Calculated properties

C15 ZrMo₂, V(Zr)⁰ defect, 24-site supercell by PBE -> mean outward displacement of first-shell atoms from the defect site -0.012 Å, maximum host-atom displacement Δr_max 0.025 Å
c-BP by PBE -> one-third of the trace of the high-frequency dielectric tensor 9.191; vs experiment: electronic permittivity = 7.8 (300 K)
ScCu₂InO₄ (P-3m1) by MACE-MPA-0 (machine-learned potential) -> bulk modulus B_0 123 GPa
TiSnSe₄, two-dimensional structure by HSE06 -> calculated bandgap 0.00 eV